{"compound": "ZnCdP₂O₇", "space_group": "C2, No. 5", "method": "PBE", "electron effective mass [m_0]": 0.41}
{"compound": "BAs", "space_group": "P3m1, No. 156", "system": "atomically thin sheet, 4 monolayers", "method": "LDA", "electron effective mass [m_0]": 0.30}
{"compound": "CsKAgSbCl6", "space_group": "F-43m", "method": "PW91", "electron effective mass [m_0]": 0.35}
{"compound": "2H-WSSe", "system": "atomically thin sheet, 3 monolayers", "method": "LDA", "remark": "doubtful: the gap is so narrow that the bands may be inverted", "electron effective mass [m_0]": 0.28}
{"compound": "anti-Ruddlesden-Popper Ca₄Sb₂O", "space_group": "I4/mmm, No. 139", "method": "r2SCAN", "electron effective mass [m_0]": 0.24}
{"compound": "CdI2-type PtO₂", "method": "rev-vdW-DF2", "electron effective mass [m_0]": 0.88}
{"compound": "Bi₄SeS₃I₄", "space_group": "Pm, No. 6", "method": "GLLB-SC", "electron effective mass [m_0]": 0.42}
{"compound": "ordered Na₀.₅Li₀.₅H₂N", "space_group": "Fdd2, No. 43", "method": "PBEsol", "electron effective mass [m_0]": 0.45}
{"compound": "ordered Zr₀.₅Ti₀.₅SiO₄", "space_group": "Pm, No. 6", "method": "PBEsol", "remark": "doubtful", "electron effective mass [m_0]": 2.47}
{"compound": "ordered Ge₁.₅Sn₀.₅SiN₄", "space_group": "Pm, No. 6", "method": "rev-vdW-DF2", "electron effective mass [m_0]": 0.29}
{"compound": "In₂Te₅", "space_group": "I4/m, No. 87", "method": "WC", "electron effective mass [m_0]": 0.30}
{"compound": "Ba₂HfZrSO₅", "space_group": "Imma, No. 74", "method": "AM05", "electron effective mass [m_0]": 0.51}
{"compound": "La₂SSe₂", "space_group": "P6̄m2, No. 187", "method": "LDA+SOC", "electron effective mass [m_0]": 0.88}
{"compound": "ordered Mg₀.₇₅Zn₀.₁₂₅Cd₀.₁₂₅O", "space_group": "Cm, No. 8", "method": "PW91", "electron effective mass [m_0]": 0.29}
{"compound": "ordered ZnS₀.₄Se₀.₂Te₀.₄", "space_group": "Imm2, No. 44", "method": "PBE", "electron effective mass [m_0]": 0.10}
{"compound": "ordered GaTe₀.₅Se₀.₅", "space_group": "R3m, No. 160", "system": "atomically thin sheet, 2 monolayers", "method": "LDA", "electron effective mass [m_0]": 0.13}